Calculated properties

amorphous SiO₂ with 4.1 OH/nm², butyl(dimethylamino)dimethylsilane adsorbed, surface cell area 1.45 nm² | transition-state theory on optB88-vdW//r²SCAN+rVV10 (remark: not checked against measurements; one patch of a glass that a learned potential made; the slab has a lower form) | Arrhenius activation energy for molecular desorption (250 °C): 1.41 eV | log10 of the first-order rate constant for molecular desorption in s⁻¹ at 150 °C: 2.8 | log10 of the first-order rate constant for molecular desorption in s⁻¹ at 250 °C: 6.1 | log10 of the first-order rate constant for molecular desorption in s⁻¹ at 350 °C: 8.2 | log10 of the first-order rate constant for molecular desorption in s⁻¹ at 450 °C: 9.8